First-principles data

Crystal, Space group, Case, Method, Remark, Result, expt.
Ca3AsClBr2, P4/mmm, "Se_As center, 1 in 4", r2SCAN, -, theoretical widest gap near the Fermi level 2.223 eV; theoretical gap between filled and empty levels 0.000 eV, -
Ca2Nb2O7, Fd-3m, "Mo substituting for Nb, 1 in 8", B3LYP, doubtful, theoretical widest gap near the Fermi level 1.924 eV, undoped Ca2Nb2O7 (phase not stated): band gap 4.3 eV (powder)